Simulation summary

triclinic Mn<sub>6</sub>Zn<sub>2</sub>Sb<sub>16</sub>O<sub>33</sub> [P1] by r2SCAN+U -> formation enthalpy -1.62 eV per atom